DFT results

According to SevenNet-0 (machine-learned potential), TaWC2 in Imm2 has a formation energy per atom of -0.2 eV atom⁻¹.
According to r²SCAN, Ag2 Al1 Cu2 in Immm, #71 ((100) in-plane biaxial strain of +2.4%) has a largest Al–ligand distance in the first coordination shell of 2.971 Å and an out-of-plane strain ε⊥ for the (100) orientation of -2.306 %.